Computed values

[HSE06 on r²SCAN geometries] a-In–Ga–Zn–O with cation ratio In:Ga:Zn = 2:2:1, O atom (bonded to 1 In, 2 Ga and 1 Zn; 2.97 Å from the defect) at interstitial H (charge -1; as a hydroxyl; nearest metals Zn at 2.4 Å, In at 2.7 Å, In at 2.8 Å, Ga at 2.9 Å and In at 3.1 Å) (remark: such values missed their lab check; a learned potential made the glass; metals trap two of the electrons, and in HSE06 such forms are almost never as stable as charge +1): ¹⁷O NMR quadrupolar coupling parameter C_Q = -2.64 MHz
[B3LYP-D4/C-PCM] aqueous cleavage of the In-O bond of In(OH)2(H2O)-OGa(OH)2(H2O) (a cluster model of an oxide of In, Ga, Zn or Sn, such as IGZO or ITO) by H2O2 (keeping its O-O bond), 3 additional explicit water molecules, 1 M etchant, pathway in which the metal first binds the incoming group (remark: this method missed its lab check; the metal has fewer neighbors than in many solids, so may react far more easily than its film; the metal may hold too few waters; ωB97M-V's barriers on metals are below measured ones; forms with a further bridge, which can be much lower, were left out): G(top) − G(bottom) at 25 °C for the two points that set the ωB97M-V barrier = 35.2 kJ/mol
[r²SCAN + a Boltzmann size-effect model] GaAu2Mg [P6_3/mmc], monocrystalline with (0001) top facet, current flow along [11-20], zero surface specularity (remark: not checked against measurements; its bulk resistivity comes from a calculation that missed its lab check): resistivity at 295 K for a film thickness of 5 nm = 13.6 uOhm cm, resistivity at 295 K for a film thickness of 10 nm = 10.2 uOhm cm, resistivity at 295 K for a film thickness of 20 nm = 8.30 uOhm cm
[RPBE//r²SCAN+rVV10] 2×1-reconstructed clean Si(001) surface at −1.5% biaxial in-plane strain, reaction SiHCl3(g) → SiHCl2* + Cl* (dissociative adsorption; the two halves go to the two atoms of one dimer) at whichever two nearby dimer atoms give the lowest path (bare Si and bare Si), 2.29 nm² slab cell (remark: not checked against measurements): adsorption energy before reaction (negative if bound) = 0.16 eV, ΔE_rxn from the separated reactants to the product = -1.47 eV
[r2SCAN] ruthenium aluminide [Pm-3m], free-standing (100) slab, 0.75 nm thick,, conduction along [011] at 300 K, ordered array of 5.6 chlorine adatoms per nm² on the upper face of 5 atomic layers ending in aluminum on both sides (remark: not checked against measurements): width-normalised Sharvin conductance G_Sh/W = 6.00 G₀/nm, ballistic electrical conductance divided by cross-section area = 0.623 ×10¹⁵ S/m², ballistic conductance per unit area normalised by its bulk value = 0.458, conductivity relative to bulk at the same constant relaxation time = 0.432, ballistic conductance ratio G/G_clean (same crystallographic direction) = 1.31
[r²SCAN+rVV10] ZrO2, tetragonal, S.G. P42/nmc, 6.25% of cation sites occupied by Si, lattice-matched to the polar phase's (001) plane under +1% biaxial strain, own minimum-energy orientation, cation disorder from a single Zr30Si2O64 SQS (remark: the tetragonal cell is distorted, and is tetragonal only on average): average dynamical charge of Si, Born (transverse) = 3.93 e, average dynamical charge of Zr, Born (transverse) = 5.33 e, average dynamical charge of O, Born (transverse) = -2.62 e
[HSE06] alpha-quartz germanium dioxide [P3_121], W replacing Ge (remark: spin-orbit coupling matters here, and is left out; less sure for a partly filled d or f shell; the host's gap may be too narrow): trap level E_t − E_v (2+/+) = 3.36 eV, trap depth E_c − E_t (2+/+) = 2.49 eV, trap level E_t − E_v (+/0) = 4.89 eV, trap depth E_c − E_t (+/0) = 0.96 eV
[ωB97X-D3(BJ)] insertion SiH3CH3(g) + SiH2(g) → CH3SiH2SiH3(g): reaction entropy ΔS_r (298 K, 1 bar) = -137.3 J/(mol K), zero-point vibrational energy contribution to the heat of reaction = 14.8 kJ/mol